DFT results

[DD-PBE0] one Cl atom replacing one O atom in a-InGaZnO₄ at a reduced density of 4.75 g/cm³, O site originally coordinated by three Zn at 1.95, 2.00 and 2.05 Å and one In at 2.06 Å (remark: a learned potential made the glass; not checked against measurements; one site in one model; includes a lasting rearrangement of the glass): reaction energy ΔE for V_O (charge 0) + ½Cl₂ → filled site (charge +1) with E_F at the conduction band minimum (negative if favourable) = -1.46 eV, reaction energy ΔE for V_O (charge +2) + ½Cl₂ → filled site (charge +1) with E_F at the conduction band minimum (negative if favourable) = -3.04 eV